compound; space group; functional; remark; undoped Seebeck coefficient (best conducting, 300 K) [μV/K]; undoped Seebeck coefficient (best conducting, 600 K) [μV/K]; undoped Seebeck coefficient (best conducting, 900 K) [μV/K]; undoped Seebeck coefficient (second, 300 K) [μV/K]; undoped Seebeck coefficient (second, 600 K) [μV/K]; undoped Seebeck coefficient (second, 900 K) [μV/K]
InTeSe3; P21/m; r2SCAN + SOC; The undoped crystal's own electrons and holes change the coefficient by 10 μV/K or more up to 10²¹ per cm³ at 300 K, up to 10²¹ at 600 K and up to 10²¹ at 900 K, and the second set's often at heavier doping and lower temperature too. Those values hang on the overlap, and on giving electrons and holes the same relaxation time. r2SCAN can close a real gap. HSE06 gives these bands no gap; 0; 2; 2; 7; 19; 32